r2SCAN+rVV10 run on ScAlSiO5 (space group P2_1/c) finished: formation energy = -3.42 eV/atom
r2SCAN+U+rVV10 run on nickel tin oxide (NiSnO3) (space group R-3) finished: volume = 11.1 Å³/atom
r2SCAN run on lithium oxide (Li2O2) (space group C2/m) finished: magnetic moment = 0.00 μB/atom
r2SCAN+U run on FeGa2AlO6 (space group P-6m2) finished: density = 5.28 g/cm³, energy above competing phases = 95 meV/atom
r2SCAN run on Rb3Hg3Cd (space group C2/m) finished: density = 5.85 g/cm³, energy above competing phases = 13 meV/atom, cohesive energy = 0.89 eV/atom, states at Fermi level = 0.58 per eV per atom
HSE06 run on barium strontium zirconium oxide (BaSrZr2O6) (space group Cmmm) finished: calculated least direct gap = 4.99 eV, calculated band gap with spin-orbit coupling = 4.71 eV, density = 5.82 g/cm³, energy above competing phases = 20 meV/atom
r2SCAN run on barium nickel iridium oxide (Ba2NiIrO6) (space group R-3m) finished: bulk modulus = 114 GPa
r2SCAN run on scandium boride (Sc9B) (space group P-6m2) finished: formation energy = -0.13 eV/atom
r2SCAN run on Zr-Au-Al compound ZrAu2Al2 (space group I4/mmm) finished: volume = 18.3 Å³/atom
r2SCAN+rVV10 run on SnGe2O5 (space group P-1) finished: volume = 12.2 Å³/atom
r2SCAN+rVV10 run on zinc iron gold selenide (ZnFeAuSe3) (space group Pca2_1) finished: formation energy = -0.34 eV/atom
r2SCAN run on Y2ScO3N (10-11) (space group R3m) finished: surface energy = 1.16 J/m2